DFT results

Calculations on D019 Ti$_3$Ga (P6$_3$/mmc, hexagonal) with r²SCAN (remark: doubtful: it includes the strain energy of another functional's geometry) yield a heat of formation of -0.35 eV atom⁻¹. Calculations on TaNbN$_2$ (P$\bar{6}$m2, hexagonal) with PBEsol (remark: doubtful: it includes the strain energy of another functional's geometry) yield a heat of formation of -1.51 eV atom⁻¹. With PBE, we obtain for WMoSi4 (C2/m) a heat of formation of -0.42 eV atom⁻¹. With PET-MAD-S 1.6 (machine-learned potential), we obtain for the (10-10) surface of wurtzite AlP (P63mc) (10.1 Å film) a surface energy γ of 0.89 J m-2. With MACE-MPA-0 (machine-learned potential), we obtain for a neutral antimony-on-gallium antisite defect (next to 3 As and 1 Sb) in In$_2$GaAs$_2$Sb (P3m1, trigonal) (36-atom supercell, referenced to the pure elements) a formation energy of 0.89 eV. With PBE, we obtain for a slab cut parallel to the (111) plane of LiZn (approximately 11 Å thick) a DOS near E$_F$ (about ±0.2 eV) of 0.371 states/eV per atom. Calculations on Au$_8$Pd$_4$InBi$_3$ (I4/mmm, tetragonal) with PET-MAD-S 1.6 (machine-learned potential) yield a heat of formation of -0.09 eV atom⁻¹. Calculations on an antimony atom occupying a tin lattice site in gamma-stannous fluoride (P4$_1$2$_1$2, tetragonal) (1 in every 8 substituted) with LDA (remark: doubtful: it includes the strain energy of another functional's geometry) yield a ΔE$_{sub}$ of 2.34 eV. With AM05, we obtain for a neutral vacancy on the aluminum sublattice (site 1 of 4) in InAl$_4$P$_3$As$_2$ (R3m, rhombohedral) (40-atom supercell, referenced to the pure elements) (remark: doubtful: it includes the strain energy of another functional's geometry) a formation energy of 3.89 eV. With PBE, we obtain for the (11-20) surface of InAlS3 (R3c) (6.3 Å film) an ionization energy of 6.00 eV. Calculations on a lead atom occupying a gallium lattice site (site 3 of 5) in Ga$_5$AlAs$_4$Sb$_2$ (P1, triclinic) (1 in every 10 substituted) with r²SCAN (remark: doubtful) yield a ΔE$_{sub}$ of 1.76 eV. With WC, we obtain for the (100) surface of FeB-type TiSi (Pnma) (13.1 Å film) a work function of 2.95 eV.